When a LiPd₂Al(100) slab in I4/mmm, #139 is calculated with r2SCAN meta-GGA, the vacuum work function is 4.14 eV. When a Mn₂Fe₂AlB₄(121) slab in Immm, #71 is calculated with DFT (PBEsol), the vacuum work function is 5.06 eV.